At the r2SCAN level, CoGa2 (Fddd, #70) shows a total magnetic moment per atom of 0.00 μ_B/atom.
At the HSE06 level, Sb16S3 (R-3m, #166) shows a theoretical band gap E_g of 0.00 eV.